Computed values

We ran r²SCAN on LiSrTa₂O₆F (Imma, orthorhombic) and found that its energy of formation is -3.24 eV per atom.

When trirutile MgTa₂O₆ is calculated with HSE, the energy of formation is -2.97 eV per atom.

We ran r2SCAN+rVV10 on AgHgAsO₄ (Fdd2, orthorhombic) and found that its energy of formation is -0.91 eV per atom.

We ran r2SCAN+rVV10 on CaNb3O6 (Immm) and found that its energy of formation is -2.94 eV per atom.

We ran r²SCAN on defect chalcopyrite ZnGa₂S₄ and found that its energy of formation is -0.89 eV per atom.

When GdCo2 (Fd-3m) is calculated with r²SCAN, the energy of formation is -0.08 eV per atom.

When CaSn₄Te₅ (R3̄m, rhombohedral) is calculated with r2SCAN+rVV10, the energy of formation is -0.58 eV per atom.

We ran r2SCAN+rVV10 on Ni₅SbTe₂ (I4/mmm, tetragonal) and found that its energy of formation is -0.18 eV per atom.

When ZrIr (Cmcm, orthorhombic) is calculated with r²SCAN, the energy of formation is -0.97 eV per atom.

When Hf₅Si₃ (P6₃/mcm, hexagonal) is calculated with GGA-PBEsol, the energy of formation is -0.81 eV per atom. Experiment gives it a formation enthalpy of -559 kJ/mol (298 K).

We ran r²SCAN on NaHf₃N₄ (Pm3̄m, cubic) and found that its energy of formation is -1.60 eV per atom.

When LaCoNiAs2 (I-4m2) (no spin) is calculated with r²SCAN, the energy of formation is -0.76 eV per atom.

When In2ZrF6 (P-3m1) is calculated with HSE06+D3, the energy of formation is -2.89 eV per atom.

When La₂CoGaO₆ (R3̄, rhombohedral) is calculated with r2SCAN+U, the energy of formation is -2.80 eV per atom.

We ran r²SCAN on AgCo₄InSe₈ (F4̄3m, cubic) and found that its energy of formation is -0.37 eV per atom.

We ran r²SCAN on Er₃CuAl₃Ge₂ (P6̄2m, hexagonal) and found that its energy of formation is -0.73 eV per atom.